Calculated properties

At the one-shot HSE06 on r2SCAN+rVV10 orbitals and geometries level, a free-standing (101) film of 8 cation layers cut from polar orthorhombic (Pca21) ZrO2 (polar axis c, with 1 HF taken up on each face per 37 Å² cell) (remark: not checked against measurements; the bare film is only metastable; it may have no barrier to the lower form; sensitive to the arrangement of H; only metastable) shows an ionization energy shift with respect to the bare film (referenced to the bulk band edge, average of both faces) of 0.93 eV. According to one-shot HSE06 on r2SCAN+rVV10 orbitals and geometries, an unsupported (011) nanosheet comprising 8 cationic layers of orthorhombic Pca21-Hf0.5Zr0.5O2 (polarization parallel to c, Hf and Zr on alternate planes, +1.5% in-plane biaxial strain, 1 × (OH⁻ added at the polarization's positive face, H⁺ added at its negative face) per 39 Å² cell) (remark: not checked against measurements; the bare film is only metastable; sensitive to the arrangement of H) has an ionization energy shift with respect to the bare film (referenced to the bulk band edge, average of both faces) of 0.22 eV.